DFT results

We ran PBEsol on HSE06 geometries on Ir replacing Ti in rutile (TiO<sub>2</sub>) (charge +3, spin 1, about D2h symmetry, nucleus: O with 3 Ti at 1.93 to 2.01 Å, 3.5 Å from the atom with the most spin, mean of 4 alike) (remark: the ground state is unsure; the sign means little, as η is near 1) and found that its ¹⁷O quadrupole coupling constant is -1.02 MHz.
When Ti on Zr's site in monoclinic ZrO2 in P21/c (charge -1, spin 1/2, about C1 symmetry, nucleus: O with 2 Zr at 2.01 to 2.12 Å and 1 Ti at 2.05 Å, 2.05 Å from the atom with the most spin) is calculated with r2SCAN on HSE06 geometries, the ¹⁷O quadrupole coupling constant is 0.69 MHz and the atomic spin population (Voronoi partitioning) is 0.016 electrons.
We ran r2SCAN on HSE06 geometries on Ge replacing Si complexed with the K interstitial in α-quartz SiO<sub>2</sub> (charge 0, spin 1/2, about C1 symmetry, nucleus: O with 1 Si at 1.60 Å, 1 Ge at 1.86 Å and 1 K at 2.46 Å, 1.86 Å from the atom with the most spin) (remark: this charge is never the stable one) and found that its ¹⁷O quadrupole coupling constant is -6.10 MHz and its atomic spin population (Voronoi partitioning) is 0.044 electrons.
When F replacing O complexed with La replacing Hf in HfO<sub>2</sub> in Pca2<sub>1</sub>, No. 29 (charge -1, spin 1/2, on the O site with 3 Hf at a mean 2.10 Å, about C1 symmetry, nucleus: O with 3 Hf at 2.08 to 2.17 Å and 1 La at 2.77 Å, 2.17 Å from the atom with the most spin) is calculated with r2SCAN on HSE06 geometries (remark: this charge is never the stable one; the electron may be partly the host's own), the ¹⁷O quadrupole coupling constant is 1.44 MHz and the atomic spin population (Voronoi partitioning) is 0.069 electrons.
We ran r2SCAN on HSE06 geometries on Nb replacing Al in corundum (Al<sub>2</sub>O<sub>3</sub>) (charge +1, spin 1/2, about C1 symmetry, nucleus: O with 3 Al at 1.86 to 1.99 Å and 1 Nb at 2.01 Å, 2.01 Å from the atom with the most spin) (remark: the sign means little, as η is near 1) and found that its ¹⁷O quadrupole coupling constant is 2.50 MHz.
When Pt on Hf's site in HfZrO4 in Pc (polar orthorhombic phase, Hf and Zr in alternate (001) planes, charge +1, spin 1/2, about C1 symmetry, nucleus: O with 1 Pt at 2.03 Å, 2 Zr at 2.13 to 2.28 Å and 1 Hf at 2.47 Å, 3.16 Å from the atom with the most spin) is calculated with r2SCAN on HSE06 geometries, the ¹⁷O quadrupole coupling constant is -6.38 MHz and the atomic spin population (Voronoi partitioning) is 0.055 electrons.